When Al substituting for Pb (site 1 of 2) in Pb₂NaKBr₆ in R3 (site fraction 1/6) is calculated with PBEsol+SOC (remark: doubtful: the moment doesn't fit the electron count, so bands are partly filled on this k-mesh), the net spin magnetic moment per cell is 0.764 μB, the largest atomic spin magnetic moment is 0.135 μB and the maximum magnitude of the site-projected orbital moment is 0.019 μB.
We ran rMS-RPBEl on Co3Pd3HfGe4 in Pm (remark: doubtful: it includes the strain energy of another functional's geometry) and found that its Co₆HfGe₄–Pd₆HfGe₄ mixing energy (P6̄m2 endmembers as reference) is 50.42 meV atom⁻¹.
We ran HSE12s on a neutral Ti-on-Hf antisite (site 2 of 2) in Hf2TiVO8 in Pmmm (36-atom cell) (remark: doubtful) and found that its computed max. energy gap near E_F is 3.045 eV.
When Cd substituting for Sb (site 2 of 2) in RhCaSb₂ in R3m (site fraction 1/16) is calculated with BEEF-vdW, the D(E) averaged from about 0.4 eV below to about 0.4 eV above E_F is 0.446 states/eV per atom.
When Ga₂ZrSc₂ in P4/mbm is calculated with DFT (r2SCAN), the enthalpy of formation is -0.55 eV atom⁻¹.
We ran vdW-DF-cx on a neutral S-on-Bi antisite in SrBiBS4 in P-1 (28-atom cell) and found that its net spin magnetic moment per cell is 1 μB and its largest atomic spin magnetic moment is 0.346 μB.
When P substituting for Te in CsTe in Pbam (site fraction 1/16) is calculated with DFT (r2SCAN), the ΔE_sub is 1.91 eV.
When Na₇KO₄ in P3m1 is calculated with DFT-PBEsol (remark: doubtful), the hole effective mass (harmonic mean over directions) is 1.151 m₀.
When a (100) film of AgBS2 (about 13 Å thick (on the ordered crystal's own axes), with Se for the outermost S) is calculated with DFT-PBEsol, the mean NN distance is 1.992 Å, the vertical distance between the top and bottom atoms is 11.85 Å and the nearest-neighbor distance between a substituted site and the rest of the film is 1.923 Å.
When As substituting for P (site 1 of 3) in W₂P₃ in C2/m (site fraction 1/18) is calculated with SOGGA11 (remark: doubtful: it includes the strain energy of another functional's geometry), the ΔE_sub is 0.65 eV.
When InAgAu in P4/nmm is calculated with MACE-MPA-0 (machine-learned potential), the B_0 is 76 GPa.
When a neutral Au vacancy defect in Al₃Au₂IrHf₃ in P31m (supercell of 27 atoms) is calculated with vdW-DF3-opt2, the D(E) averaged from about 0.4 eV below to about 0.4 eV above E_F is 0.588 states/eV per atom.
We ran DFT-PBEsol on IrCo7Ni2 in C2/m and found that its polycrystalline longitudinal elastic wave velocity v_l is 6.047 km/s, its transverse wave speed c_T in a polycrystalline solid is 3.269 km/s and its Debye characteristic temperature from elastic data is 490.5 K.
When RhNi3 in Pm-3m is calculated with DFT-PBEsol, the magnetization M is 0.64 μ_B/atom.
When SnMoW in I4/mmm is calculated with MS-PBEl, the D(E) averaged from about 0.4 eV below to about 0.4 eV above E_F is 0.383 states/eV per atom.
We ran DFT (r2SCAN) on InAu₂Mg₃ in P4/mmm and found that its lattice constant a is 3.266 Å, its c-axis lattice parameter is 10.87 Å, its ρ is 8.327 g/cm³, its mean NN distance is 2.873 Å and its closest atom–atom distance is 2.803 Å.
When Sc2S2Se in Immm is calculated with DFT (LDA), the average electron effective mass is 0.45 m₀.
When the (10-10) surface of ScCu3Ga2 in P63/mmc (10.7 Å film) is calculated with SOGGA, the computed bandgap energy is 0.00 eV.
When the (100) surface of Sc4RuCo in I422 (9.4 Å film) is calculated with DFT-PBEsol, the D(E) averaged from about 0.2 eV below to about 0.2 eV above E_F is 0.889 states/eV per atom.
We ran BLYP on the (100) surface plane of RhIrBaP₂ in I4̄m2 (5.9 Å thick film) (remark: doubtful: the cells may differ in a second way, such as a distortion that only some of them made, so their differences needn't come from the stated change) and found that its work function is 3.73 eV.
When a neutral Bi-on-In antisite (site 2 of 2) in In3BiTe4 in I4/mmm (32-atom cell) is calculated with r²SCAN+SOC, the D(E) averaged from about 0.4 eV below to about 0.4 eV above E_F is 0.417 states/eV per atom.
We ran vdW-DF2 on a (001) film of RbAgS3 (about 10 Å thick (on the ordered crystal's own axes)) and found that its electron affinity χ is 3.51 eV.
When V₂ZnMgO₆ in Amm2 is calculated with hybrid DFT (HSE06), the computed bandgap energy is 3.72 eV.
We ran hybrid DFT (HSE06) on ZnMgSe₂ in Cm and found that its hole effective mass (harmonic mean over directions) is 0.405 m₀.